Zn₆Te₅Se [P4̄m2] / DFT-PBEsol / crystal density: 5.699 g/cm^3 / avg. NN distance rNN: 2.587 Å / a-axis length: 4.247 Å / c lattice constant: 17.92 Å / average distance from Te to its 4 nearest neighbors: 2.617 Å
La7Sc [P-6m2] / DFT-r2SCAN / crystal density: 5.881 g/cm^3 / avg. NN distance rNN: 3.650 Å / a-axis length: 7.472 Å / c lattice constant: 5.941 Å / average distance from Sc to its 12 nearest neighbors: 3.692 Å / average distance from La to its 12 nearest neighbors: 3.705 Å